{"compound": "amorphous InGaZnO4 of low density (5.53 g/cm³)", "system": "In atom (bonded to 6 O; 3.34 Å from the defect) at an O vacancy (charge +2; the missing O was bonded to 2 In and 1 Ga; nearest metals In at 2.5 Å, Ga at 3.0 Å, In at 3.0 Å, Zn at 3.1 Å and In at 3.3 Å)", "method": "DFT (r2SCAN)", "remark": "not checked against measurements; a learned potential made the glass; without the cell's charged background, about 0.2 eV higher per unit of positive charge; with the core hole its sign may differ", "ΔE_B(In 1s, initial state) with respect to the pristine-film In average [eV]": -0.26, "initial-state indium 1s core-electron binding energy minus that of the same atom without the defect [eV]": -0.18}